Simulation summary

- Sc₂SnSe₄ [Fd-3m, no. 227]: r²SCAN formation energy from the elements -1.5 eV per atom
- B₂NP [P-4m2, no. 115], external pressure of 8 GPa: LDA calculated smallest direct gap 0.423 eV
- SnS [Pnma, no. 62], uniaxial [001] strain of +2.4%: PBEsol strain energy Es 0.842 meV/atom, uniaxial stress σ (positive in tension) 0.550 GPa
- Cd3ZnSe3Te [Pm]: optB88-vdW (remark: doubtful: it includes the strain energy of another functional's geometry) formation energy from the elements -0.6 eV per atom
- AcScTeO6 [P312]: HSE06 calculated band gap 4.8 eV
- AlSiS [R-3m, no. 166], under biaxial strain of +1.5% in the (0001) plane, other dimensions fixed: LDA calculated band gap 1.1 eV
- Si₃GeS₄Se₄ [Imm2, no. 44]: r2SCAN+D3(BJ) average distance from Ge to its 4 nearest neighbors 2.290 Å
- MgCd₃S₃Se [P3m1, no. 156], external pressure of 4 GPa: LDA calculated smallest direct gap 1.046 eV
- Cs4KCuO2S [P4/mmm]: HSE06 calculated smallest direct gap 2.198 eV
- CoNiGeSi₃ [R3m, no. 160]: vdW-DF2 volume 15 Å^3/atom
- Heusler Co₂FeIn: PBEsol N(E) within ~0.2 eV of EF 0.348 states/eV per atom, average vF 5.476 10⁵ m/s, spin polarization around the Fermi energy 22.60 %, maximum atom-resolved spin moment 2.839 μ_B
- GaBrI₂ [C2/m, no. 12], external pressure of 4.5 GPa: HSE06+D3 (remark: without LO-TO splitting) highest-frequency Γ mode without LO–TO splitting 301 cm-1
- NbTiPd2Cu2Al2 [P-4m2]: PBEsol formation energy from the elements -0.5 eV per atom
- Sc2PdCu [P4/mmm]: r²SCAN N(E) within ~0.2 eV of EF 0.646 states/eV per atom, average vF 5.413 10⁵ m/s
- Zn2SSe [P-4m2], +1.6% biaxial strain in the (001) plane: Stillinger-Weber (force field) strain energy Es 3.432 meV/atom, ⟨σ∥⟩ (tension positive) 1.595 GPa
- BaCaSnF₈ [Cm, no. 8]: MS1 me* 0.81 m_e